DFT results

Within r2SCAN meta-GGA, a neutral Zr vacancy in Zr2CoNi9 (P4/mmm) (48-atom cell) is found to have a mean outward displacement of first-shell atoms from the defect site of -0.091 Å and a largest displacement magnitude among host-lattice atoms of 0.114 Å.